formula & system & theory & remark & local s spin magnetization inside the PAW sphere [electrons] & p component of the local spin magnetization in the PAW sphere [electrons] & d contribution to the atomic spin moment inside the PAW sphere [electrons] \\
\hline
amorphous InGaZnO4 of low density (5.24 g/cm³) & In atom (neighbours O at 2.14, 2.18, 2.22, 2.23, 2.27 and 2.51 Å; nearest metal Ga at 2.97 Å; 5.29 Å from the defect) at an O vacancy (charge +1; the missing O was bonded to 1 Ga and 2 Zn; nearest metals Ga at 1.8 Å, Zn at 2.0 Å, Zn at 2.2 Å, Zn at 3.0 Å and Ga at 3.6 Å) & HSE06 on r²SCAN geometries & a learned potential made the glass; this form is never the stable one in HSE06 & 0.002 & 0.000 & 0.000 \\